Compound  Symmetry  System  measured  Theory  Remark  Result
Ba3B2As4  P2_12_12_1  at a pressure of 4 GPa  -  HSE06@PBE  -  theoretical band-gap energy 1.38 eV
Zr2Hf2C3N  R3m  [0001] axis strained uniaxially by +3%  -  MACE-MPA-0 (machine-learned potential)  -  mean atomic volume 12.8 A^3/atom
barium scandium niobium oxide (Ba2ScNbO6)  Pmm2  -  -  PBE  -  effective mass of electrons 0.93 m_0
BiMnSbTe4  -  two-dimensional structure  -  PBEsol  -  total magnetic moment per atom 0.71 μB/atom
silver gold oxide (AgAu3O2)  R-3m  -1.5% equibiaxial strain in (0001)  -  TPSS  -  theoretical Eg^dir 1.107 eV
NdCoAuSi3  P-6m2  -  -  PBE  not the ground state  mean atomic volume 16.6 A^3/atom
Ta2TiC3  C2/m  -  -  PBEsol  -  min. C–1NN distance 2.163 Å; distance from C to its farthest first-shell neighbor 2.225 Å
bismuth manganese selenide (BiMnSe3)  C2/m  -  -  rev-vdW-DF2  -  mass per unit volume 6.744 g cm⁻³; mean nearest-neighbour distance 2.554 Å; unit-cell parameter a 6.748 Å; lattice constant b 11.56 Å; c 6.684 Å; conventional unit-cell parameter β 108.8 deg
chromium nickel thallium selenide (CrNi3Tl2Se4)  P-4m2  -  -  r2SCAN  doubtful  total magnetic moment per atom 0.38 μB/atom
zinc-blende GaN  F-43m  ε_biax = +3% in the (110) plane, all other strains zero  unstrained GaN (wurtzite, P63mc): hole mass = 0.8 m_e  rev-vdW-DF2  -  hole conductivity effective mass (directional harmonic mean) 0.245 m_0; ΔE vs. the undeformed cell 26.59 meV per atom; average in-plane stress (tensile positive) 11.21 GPa
Fe2CoNi intermetallic  P4/mmm  -  -  PBE  -  unit-cell parameter a 2.891 Å; mass per unit volume 8.250 g cm⁻³; mean nearest-neighbour distance 2.464 Å; min. Co–1NN distance 2.462 Å; distance from Co to its farthest first-shell neighbor 2.891 Å
hafnium zirconium niobium oxide (Hf2ZrNbO8)  Pmm2  -  -  PBE  -  unit-cell parameter a 3.595 Å; lattice constant b 3.595 Å; c 10.41 Å; mass per unit volume 8.255 g cm⁻³; mean nearest-neighbour distance 2.063 Å; min. Nb–1NN distance 2.045 Å
AsTaO4  Cmmm  -  -  MACE-MPA-0+D3(BJ) (machine-learned potential)  -  mean atomic volume 12.3 A^3/atom
sodium copper bromide (NaCuBr2)  R-3m  -  -  r2SCAN  -  mass per unit volume 4.587 g cm⁻³; mean nearest-neighbour distance 2.766 Å; unit-cell parameter a 3.979 Å; c 19.51 Å; mean distance between the copper site and the 6 closest atoms 2.714 Å
ScGeSe2I  I-4m2  -2.4% equibiaxial strain in (001)  -  PBEsol  -  unit-cell parameter a 4.113 Å; c 16.80 Å; mass per unit volume 4.701 g cm⁻³; mean nearest-neighbour distance 2.649 Å; min. Se–1NN distance 2.544 Å; distance from Se to its farthest first-shell neighbor 2.704 Å
ZrSnS2Se2  -  sheet, -1.2% biaxial strain in its plane  -  LDA  -  D(E) averaged from about 0.2 eV below to about 0.2 eV above EF 0.164 states/eV per atom